At the PBEsol ΔSCF on r2SCAN+rVV10 geometries level, a surface O atom (bonded to H and Hf, and to Al of the adsorbate; 0.1 Å above the adsorbate-free surface's top heavy atom) beside the adsorbed product of the step O-AlMe(OiPr)* + H2O → O-Al(OH)(OiPr)* + CH4 (earlier: AlMe2(OiPr) monomer binds at O-H and loses Me as CH4) on hydroxylated monoclinic HfO2(-111), with 2.3 terminal OH and 2.3 bridging OH per nm² (coverage 0.76 per nm²) (remark: its lab check passed, but had no case like this; the product may have lower forms) shows an O 1s binding energy (referenced to the vacuum level of the adsorbate-free surface, calibrated to one measured line) of 537.58 eV and an E_B(O 1s) − E_B(substrate O 1s) of 2.24 eV.
According to PBEsol ΔSCF on r2SCAN+rVV10 geometries, an O atom (in a molecule with no bond to the surface; bonded to H and O; accepting an H bond from O, donating an H bond to O) of intact adsorbed H2O2 on hydroxylated α-Al2O3(0001) surface with 15.3 bridging OH groups per nm² (areal coverage of 0.73 per square nanometer) (remark: less sure, as electrons probably drifted into a level that the hole pulls down) has an O 1s binding energy (referenced to the vacuum level of the adsorbate-free surface, calibrated to one measured line) of 538.19 eV and an E_B(O 1s) − E_B(substrate O 1s) of 3.85 eV.
According to PBEsol ΔSCF on r2SCAN+rVV10 geometries, a surface O atom (bonded to 2 La, and to Zr of the adsorbate; 0.1 Å below the adsorbate-free surface's top heavy atom; one of 2 alike) beside the adsorbed product of the step O-H* + O-Zr(NMe2)3* → (O)2Zr(NMe2)2* + HNMe2 (earlier: Zr(NMe2)4 binds at O-H and loses NMe2 as HNMe2) on hydroxylated (0001) surface of hexagonal La2O3 with 10.0 OH groups per nm² (areal coverage of 0.83 per square nanometer) (remark: its lab check passed, but had no case like this; one of several forms of this termination; the surface is metastable, as it has a lower form; the product may have lower forms; a little less sure, as it converged slowly) has an O 1s binding energy (referenced to the vacuum level of the adsorbate-free surface, calibrated to one measured line) of 532.63 eV.
At the PBEsol ΔSCF on r2SCAN+rVV10 geometries level, a surface O atom (bonded to Si, and to W of the adsorbate; 0.4 Å below the adsorbate-free surface's top heavy atom) beside the adsorbed product of the step O-W(NtBu)2(NMe2)* + O3 → O-W(NtBu)2(NMeCH2-OOOH)* (earlier: W(NtBu)2(NMe2)2 binds at O-H and loses NMe2 as HNMe2) on low-cristobalite SiO2 (101) facet terminated by single silanols at 4.9/nm² (areal coverage of 0.61 per square nanometer) (remark: its lab check passed, but had no case like this; the product may have lower forms) shows an O 1s binding energy (referenced to the vacuum level of the adsorbate-free surface, calibrated to one measured line) of 537.14 eV and an E_B(O 1s) − E_B(substrate O 1s) of -0.80 eV.
According to HSE06 ΔSCF on r2SCAN+rVV10 geometries, a surface O atom (bonded to H and Zn, and to Ga of the adsorbate; 0.6 Å above the adsorbate-free surface's top heavy atom) beside the adsorbed product of the step O-H* + Ga(NMe2)3 → O-Ga(NMe2)2* + HNMe2 on hydroxylated wurtzite ZnO(0001), with 5.6 bridging OH per nm² (coverage 0.92 per nm²) (remark: its lab check passed, but had no case like this; the slab has an unscreened polarization field; the slab's own field lowers the top's lines by roughly 0.2 eV against the substrate's; the product may have lower forms) has an O 1s binding energy (referenced to the vacuum level of the adsorbate-free surface, calibrated to one measured line) of 534.99 eV and an E_B(O 1s) − E_B(substrate O 1s) of 1.88 eV.